Cu2Sb (P63/mmc, #194) by r²SCAN → c-axis resistivity–mean free path product 8.780 10⁻¹⁶ Ω m²
CdBe4Te5 (I-4m2, #119) by r²SCAN (remark: without LO-TO splitting) → ω_max(Γ) 512 cm⁻¹
rhombohedral WS2, +4.5% shear deformation between [1-100] and [11-20] by DD-r²SCANH → calculated band gap 1.55 eV [experimental value: unstrained WS2 (3R, R3m): optical gap 2.07 eV]
tetragonal SrC2 (I4/mmm, #139), ε_biax = -3% in the (001) plane by PBEsol+D3(BJ) → total energy per atom referenced to zero strain 14.91 meV/atom, average of the two in-plane principal stresses (tension taken as positive) -4.727 GPa
CaHfNbIr2 (I-4m2, #119) by vdW-DF-C09 → volume 20.8 Å³/atom
Y3NiAl5 (P-62m, #189) by r²SCAN → ΔEf -0.62 eV/atom
Mn6N (P-31m, #162), ε_biax = -0.8% in the (0001) plane by SevenNet-l3i5 (machine-learned potential) → volume 10.4 Å³/atom
La2Pd2ZnHgGa4 (C222, #21) by HISS+SOC → volume 20.3 Å³/atom
ordered Sn0.4Ge0.6 (C2/m, #12) by r²SCAN → volume 27.5 Å³/atom
BaSr2HfSn2O9 (P3m1, #156) by GW (G₀W₀@r²SCAN) → calculated band gap 5.03 eV
Fe3Rh4Ge (P4/mmm, #123), 8 GPa by GGA-PBEsol → min. optical phonon freq. at Γ (imag. as negative) 121.4 cm⁻¹
ordered Ge0.25Si0.75 (P3m1, #156) by GGA-PBEsol → volume 20.6 Å³/atom
Zn5TeSe4 (Immm) by GGA-PBEsol → calculated band gap 0.00 eV
TlGaSSe (C2/m, #12), +1.5% uniaxial deformation along [100] by rVV10 → volume 25.7 Å³/atom
RhCo2Sn (P4/mmm, #123) by r²SCAN → volume 14.2 Å³/atom
Al4BP5 (R3m) by TM → calculated minimum vertical band gap 1.266 eV
Lu2IrNi3 (R-3m, #166) by LAK → density of states N(E) averaged over approximately EF ± 0.2 eV 0.861 states/eV per atom
Ga7P4Sb3 (R3m) by HSE06 (remark: doubtful: it includes the strain energy of another functional's geometry) → ΔEf -0.32 eV/atom
D03 Cu3Al, ε_biax = +1% in the (111) plane by GGA-PBEsol → density of states N(E) averaged over approximately EF ± 0.2 eV 0.269 states/eV per atom, average vF 11.68 10⁵ m/s, total energy per atom referenced to zero strain 2.521 meV/atom, average of the two in-plane principal stresses (tension taken as positive) 3.379 GPa
ordered CdS0.5Te0.5 (Pmn21, #31) by GGA-PBEsol → volume 29.0 Å³/atom
CsCaSb (P4/nmm) by GGA-PBEsol → ΔEf -0.84 eV/atom
Ag2CdGeSe2Te2 (C2, #5), +0.5% uniaxial deformation along [010] by r²SCAN (remark: without LO-TO splitting) → ω_max(Γ) 253 cm⁻¹
ordered AuBr1.5Cl0.5 (Pm, #6), 8 GPa by optB86b-vdW → density of states N(E) averaged over approximately EF ± 0.2 eV 0.478 states/eV per atom
ZrTi3N4O2 (Cm) by LDA (remark: doubtful: it includes the strain energy of another functional's geometry) → alloy formation enthalpy from the C2/m parent compounds Ti2N2O and Zr2N2O -8.705 meV/atom
Nb3CrC4 (Pm-3m), +2% biaxial strain in the (001) plane by PBEsol+DMFT → calculated band gap 0.00 eV
Zr3S3Se2Te (R3, #146) by rVV10 → volume 25.7 Å³/atom
TiOs2Ge (Fm-3m, #225) by r²SCAN (remark: without LO-TO splitting) → ω_max(Γ) 261 cm⁻¹
CoPd2Si6 (P-3m1, #164) by LDA → calculated band gap 0.00 eV
ordered Ge0.4375Si0.5625 (P3m1, #156) by GGA-PBEsol (remark: doubtful) → lattice thermal conductivity κ⊥ (normal to c) at 300 K 63.19 W/m·K
tetradymite-type Bi2Se2Te, ε_biax = -0.75% in the (0001) plane by GFN1-xTB (tight binding) → min. optical phonon freq. at Γ (imag. as negative) 51.21 cm⁻¹
Na6OTe2 (Fm-3m, #225) by r²SCAN+D3(BJ)-ATM → harmonic average of the effective mass of holes over crystal directions 1.527 m_e
Pt3Ni2Cd (P4/mmm, #123) by LDA → density of states N(E) averaged over approximately EF ± 0.2 eV 1.234 states/eV per atom, near-EF spin polarization -20.85 %, maximum local spin moment 0.499 μ_B